Simulation summary

rhombohedral Li6TlTe in R-3m by r²SCAN -> formation energy -0.5 eV/atom
BiTiBO5 in P21/c by r²SCAN -> formation energy -2.4 eV/atom
Na5Y4Si4O16F in I-4 by r²SCAN -> formation energy -3.2 eV/atom
Cd2ZnS3 in Cmc21 by HSE06 -> formation energy -0.8 eV/atom
tetragonal LiIr2Sb in I4/mmm by r²SCAN -> formation energy -0.3 eV/atom
Li2PdGa in F-43m by r²SCAN -> formation energy -0.5 eV/atom
rhombohedral NaCa3F6 in R-3m by rev-vdW-DF2 -> formation energy -3.6 eV/atom
tetragonal BeMn2Si2O7 in P-421m by r²SCAN -> formation energy -2.6 eV/atom
RbAgS in Cmcm by r²SCAN+rVV10 -> formation energy -0.8 eV/atom
monoclinic K2Tl2SiTe4 in Cc by r²SCAN+rVV10 -> formation energy -0.6 eV/atom
trigonal SrAcCu2Sb2 in P-3m1 by r²SCAN -> formation energy -0.9 eV/atom
Ba2ThPoO6 in R-3 by r²SCAN -> formation energy -2.8 eV/atom